Calculated properties

Q: What does r2SCAN meta-GGA give for a substitutional aluminum impurity adjacent to a substitutional germanium impurity in elemental silicon-I (q = -1) (remark: such values missed their lab check; one k-point can split like atoms by about 0.3 eV; the frozen core may make Si's shifts 10 to 20% too large)?
A: The mean Si 2p BE shift vs. defect-free bulk in the initial-state approximation (3 atoms 3.0 Å from the defect centre, lower-valued of 2 groups at this distance) is -0.85 eV, the initial-state Si 2p core-level binding energy shift relative to the pristine crystal, averaged over 3 atoms at 3.0 Å from the defect center (higher value of 2 inequivalent site types at that distance) is -0.29 eV, the mean Si 2p BE shift vs. defect-free bulk in the initial-state approximation (2 atoms 4.0 Å from the defect centre, lower-valued of 2 groups at this distance) is -0.32 eV, the initial-state Si 2p core-level binding energy shift relative to the pristine crystal, averaged over 2 atoms at 4.0 Å from the defect center (higher value of 2 inequivalent site types at that distance) is -0.25 eV, the mean Si 2p BE shift vs. defect-free bulk in the initial-state approximation (3 atoms 4.9 Å from the defect centre, lower-valued of 2 groups at this distance) is -0.32 eV and the initial-state Si 2p core-level binding energy shift relative to the pristine crystal, averaged over 3 atoms at 4.9 Å from the defect center (higher value of 2 inequivalent site types at that distance) is -0.26 eV.